First-principles data

RPBE run on Mn3 cluster adsorbed on the bare TiN(111) surface with Ti termination, lowest-energy isomer identified, without surface reaction (remark: the same calculation in r2SCAN+rVV10 missed its lab check; the program warned about an electronic state; the slab's magnetism may be an artefact) finished: binding energy per atom against isolated adatoms (positive if bound) = 0.24 eV, energy to detach one atom as an isolated adatom = 0.70 eV, binding energy per atom against free atoms (positive if bound) = 2.96 eV
rev-vdW-DF2 run on cluster of 2 Co atoms on α-cristobalite SiO2(101) with 4.9 surface F per nm², lowest-energy isomer identified, without surface reaction (remark: the same calculation in r2SCAN+rVV10 missed its lab check; the flat form isn't level) finished: binding energy per atom against isolated adatoms (positive if bound) = 1.44 eV, energy to detach one atom as an isolated adatom = 2.88 eV, energy per atom relative to the bulk metal = 3.58 eV, binding energy per atom against free atoms (positive if bound) = 1.59 eV
PBEsol run on Cu_3 supported on Si(100)(2×1)-Cl, two Cl per dimer (one on each dimer atom), lowest-energy isomer identified, without surface reaction (remark: the same calculation in r2SCAN+rVV10 missed its lab check; an atom lies within the surface; rests on an intact structure that is metastable against reacting with the surface; the flat form isn't level) finished: binding energy per atom against isolated adatoms (positive if bound) = 0.42 eV, energy to detach one atom as an isolated adatom = 0.93 eV, energy per atom relative to the bulk metal = 1.16 eV, binding energy per atom against free atoms (positive if bound) = 2.92 eV